Computed values

1. trigonal Zr$_{2}$NI$_{2}$ in P$\bar{3}$m1: rev-vdW-DF2 magnetic moment 0.00 μB per atom
2. orthorhombic Ta$_{4}$Si in Fmmm: r²SCAN magnetic moment 0.00 μB per atom
3. Fe3H in P4/nmm: r²SCAN bulk modulus 171 GPa
4. trigonal LaNbO$_{4}$ in P3$_{1}$21: r²SCAN density 4.23 g/cm³, cohesive energy 6.84 eV/atom; vs observed: LaNbO4 (monoclinic, C2/c): density 5.906 g/cm³ (powder, X-ray density, XRD unit cell)
5. monoclinic Sc$_{3}$VFe$_{5}$ in C2/c: r²SCAN volume 15.1 Å³ per atom
6. chalcopyrite CuGaS2 in I-42d, (101) surface: r²SCAN surface energy 0.59 J/m²
7. MoMn2C in C2221: r²SCAN largest atomic moment 2.71 μB, magnetisation 1.26 T, size of the spin polarisation at Fermi level 4 %, lead of parallel spins over the best other order 65 meV per magnetic atom
8. monoclinic CoIn$_{2}$Te$_{4}$ in Cm: r²SCAN volume 33.7 Å³ per atom
9. Ni3Pd11Sb2 in C2/m, (10-1) surface: r²SCAN work function 4.73 eV
10. tetragonal SrY$_{2}$ZnO$_{5}$ in P4/ncc: r2SCAN+rVV10 volume 12.9 Å³ per atom
11. hexagonal Zr$_{3}$Co$_{3}$Ge$_{2}$As in P$\bar{6}$2m: r²SCAN shear modulus 88 GPa, Young's modulus 221 GPa
12. orthorhombic In$_{2}$Si in Cmcm: r²SCAN volume 27.2 Å³ per atom
13. monoclinic AgZn$_{2}$InSe$_{4}$ in Pc: r2SCAN+rVV10 magnetic moment 0.00 μB per atom
14. monoclinic Sr$_{4}$CoN$_{3}$ in P2/m: r²SCAN calculated band gap 0.00 eV
15. rhombohedral Nb$_{2}$Mn$_{3}$Be in R$\bar{3}$m, double counting: fixed, bands: pbesol, kelvin: 600: PBEsol+DMFT at 600 K with a fixed double counting magnetic ions' share of the states at the poorer edge of the gap by DMFT, taken as 0 if there is no gap or a wide band sets it 0.00 %
16. orthorhombic ordered Na$_{0.5}$Li$_{1.5}$HgO$_{2}$ in C222: r²SCAN bulk modulus 48 GPa
17. Ca3Mg2Fe(CO3)6 in P-1: r2SCAN+U largest atomic moment 3.48 μB, magnetisation 0.00 T, lead of parallel spins over the best other order -1 meV per magnetic atom
18. rhombohedral Sn$_{2}$Sb$_{3}$ in R$\bar{3}$m: r2SCAN+rVV10 formation energy 0.03 eV per atom
19. orthorhombic Ca$_{4}$Nd$_{4}$Cu$_{3}$Al$_{2}$O$_{16}$ in Cmcm: r²SCAN (remark: 4f moments left out) largest atomic moment 0.49 μB, magnetisation 0.00 T, lead of parallel spins over the best other order -60 meV per magnetic atom
20. cubic LiZn$_{3}$PN$_{4}$ in P$\bar{4}$3m: r²SCAN volume 9.9 Å³ per atom
21. monoclinic La$_{2}$NiInO$_{6}$ in Pc: r2SCAN+U volume 12.8 Å³ per atom
22. rhombohedral BSe in R$\bar{3}$m: r2SCAN+rVV10 magnetic moment 0.00 μB per atom
23. HfTiSe3 in R-3: r2SCAN+rVV10 volume 21.5 Å³ per atom
24. Fe8V7O24 in R3: r2SCAN+U magnetic moment 0.74 μB per atom